A Ge atom (bonded to 2 Si of the surface) of reacted GeCl4 (split into Ge (on Si) and 4 × Cl (on Ti)) on pristine (001) facet of C54-type TiSi2 (coverage 0.64 per nm²) was studied in r2SCAN+rVV10 (remark: the thin slab distorts; the surface is metastable, as it has a lower form; other products may be lower), where its adsorbate–substrate bond distance d(Ge–Si) equals 2.48 Å and its height relative to the topmost heavy atom of the surface before adsorption equals 2.1 Å.